formula, system, theory, remark, segregation energy relative to a substitutional site in bulk NiAl (negative = favorable segregation) [eV]
Ru on Ni sites at the coincidence-matched interface of bilayer graphene with NiAl(110), "solute replacing Ni at its most compressed site, area per solute 1.04 nm², 9:20 surface unit-cell matching, misorientation 30°, graphene ε = 0.8% / -1.2%", r2SCAN+rVV10, "not checked against measurements; an idealized interface, with no sites tried inside the graphene", 0.10